First-principles data

We ran DFT (r2SCAN) on Ti on Ga's site near the interface of amorphous Al2O3 on β-Ga2O3(-201) (2.3 Å into the β-Ga2O3 from interface 1) (remark: one site in one model; shallow levels aren't counted) and found that its stable charge with the Fermi level at the VBM of β-Ga2O3 is 1 e and its stable charge with the Fermi level at the CBM of β-Ga2O3 is 0.00 e.